Simulation summary

LAK + Boltzmann transport with a constant mean free path run on H₄Li₄Rh (#87), crystal structure from r2SCAN (remark: the same calculation in r2SCAN missed its lab check) finished: 1/(e·abs(mean RH)) at 295 K = 1.73 ×10²² cm⁻³, Hall mobility at 295 K normalized to a 1 nm mean free path = 1.73 cm²/Vs
DD-r²SCAN run on GaInO₄Zn (#10), Gaᵢ defect, ordered cation arrangement, net magnetization 1 μB (q = +2), 0 μB (q = +1), local-minimum rather than ground-state structure for q = +1 (remark: one charge is never the lowest (negative U); the same atoms are lower as another defect) finished: configuration-coordinate difference ΔQ between the q = +2 and q = +1 equilibrium geometries = 1.76 amu^½ Å, peak atomic displacement for the +2/+1 charge-state pair = 0.13 Å